- SnGeSiS6 [#14]: r2SCAN+rVV10 volume 23.4 Å³/atom
- strontium yttrium antimonide (Sr3Y2Sb4) [#15], spin polarization neglected: DFT (r2SCAN) volume 32.5 Å³/atom